At the r²SCAN level, CaGeS2 (Pmc21) shows an elastic constant (C44) of 15.7 GPa, an elastic constant (C55) of 32.7 GPa and an elastic constant (C66) of 54.4 GPa.